We ran PBEsol on Ba3Sm4O9 (space group R3, #146) and found that its Hubbard-I promotion energy of an f electron into empty conduction states is 6.4 eV.
We ran PBEsol on SmScS2 (space group R-3m, #166) and found that its Hubbard-I promotion energy of an f electron into empty conduction states is 6.0 eV.